DFT results

BaMnCoP2 (P4/mmm) by r2SCAN meta-GGA (remark: the magnetic order is undecided) → largest site-resolved magnetic moment 3.60 Bohr magnetons, saturation magnetisation μ_0M_s 0.00 T, Fermi-level spin polarization magnitude 0.0 %, energy of the lowest non-ferromagnetic order relative to the ferromagnetic state -254 meV per magnetic atom
tetragonal PdCrF₆ (I4/m) by r2SCAN+U → largest site-resolved magnetic moment 2.38 Bohr magnetons, saturation magnetisation μ_0M_s 0.42 T, energy of the lowest non-ferromagnetic order relative to the ferromagnetic state 3 meV per magnetic atom
CaCrO3 (Pnma) by DFT (PBE) → largest site-resolved magnetic moment 1.44 Bohr magnetons, saturation magnetisation μ_0M_s 0.00 T, Fermi-level spin polarization magnitude 0.0 %, energy of the lowest non-ferromagnetic order relative to the ferromagnetic state -42 meV per magnetic atom [measured: ordered moment 1.09 μB (orthorhombic perovskite, for Cr)]
tetragonal Sr₂FeAlO₆ (P4/mmm) by r2SCAN meta-GGA → largest site-resolved magnetic moment 2.51 Bohr magnetons, saturation magnetisation μ_0M_s 0.00 T, Fermi-level spin polarization magnitude 0.0 %, energy of the lowest non-ferromagnetic order relative to the ferromagnetic state -8 meV per magnetic atom
monoclinic Mg₄Mn₅(AsO₄)₆ (P2₁/c) by r2SCAN+U → largest site-resolved magnetic moment 4.28 Bohr magnetons, saturation magnetisation μ_0M_s 0.00 T, energy of the lowest non-ferromagnetic order relative to the ferromagnetic state -8 meV per magnetic atom
orthorhombic BaMn₂O₄ (Pbcm) by r2SCAN+U+rVV10 → largest site-resolved magnetic moment 3.30 Bohr magnetons, saturation magnetisation μ_0M_s 0.25 T, energy of the lowest non-ferromagnetic order relative to the ferromagnetic state -42 meV per magnetic atom
trigonal MnGe₄Te₅ (P3m1) by r2SCAN meta-GGA → largest site-resolved magnetic moment 4.04 Bohr magnetons, saturation magnetisation μ_0M_s 0.00 T, energy of the lowest non-ferromagnetic order relative to the ferromagnetic state -356 meV per magnetic atom
MnFeSiO4 (P21) by r2SCAN+U → largest site-resolved magnetic moment 4.20 Bohr magnetons, saturation magnetisation μ_0M_s 0.00 T, energy of the lowest non-ferromagnetic order relative to the ferromagnetic state -25 meV per magnetic atom
RbMnCl2F (R3m) by r2SCAN+rVV10 → largest site-resolved magnetic moment 4.35 Bohr magnetons, saturation magnetisation μ_0M_s 0.00 T, energy of the lowest non-ferromagnetic order relative to the ferromagnetic state -57 meV per magnetic atom
tetragonal BaCo₂Ge₂ (I4/mmm) by r2SCAN meta-GGA → largest site-resolved magnetic moment 1.30 Bohr magnetons, saturation magnetisation μ_0M_s 0.00 T, Fermi-level spin polarization magnitude 0.0 %, energy of the lowest non-ferromagnetic order relative to the ferromagnetic state -26 meV per magnetic atom
RbCoO2 (Pna21) by r2SCAN+U → largest site-resolved magnetic moment 2.70 Bohr magnetons, saturation magnetisation μ_0M_s 0.00 T, energy of the lowest non-ferromagnetic order relative to the ferromagnetic state -260.7 meV per magnetic atom
Ba2CaOsO6 (Fm-3m) by r2SCAN meta-GGA → largest site-resolved magnetic moment 0.90 Bohr magnetons, saturation magnetisation μ_0M_s 0.16 T, Fermi-level spin polarization magnitude 100 %, energy of the lowest non-ferromagnetic order relative to the ferromagnetic state 13 meV per magnetic atom